Q: What does r2SCAN with HSE06 band edges give for Si (100) covered by HfSi2, with Te segregation (remark: this method failed a lab check: a barrier's change on adding atoms)?
A: The n-type SBH is 0.242 eV and the p-type SBH is 0.877 eV.